Within r²SCAN ΔSCF on r²SCAN+rVV10 geometries, a surface Al atom (bonded to 3 N and F; 1.8 Å below the adsorbate-free surface's top heavy atom) beside intact adsorbed pyridine on (0001) surface of AlN with three fluorine atoms for every four outermost aluminum atoms (1.00 nm⁻² coverage) (remark: its lab check passed, but had no case like this; the slab has an unscreened polarization field; the slab's own field lowers the top's lines by roughly 0.55 eV against the substrate's; a bond of the surface opens) is found to have a XPS chemical shift of Al 2p3/2 from the substrate component of 0.77 eV and an initial-state contribution to the Al 2p3/2 core-level shift relative to the substrate peak of 0.48 eV.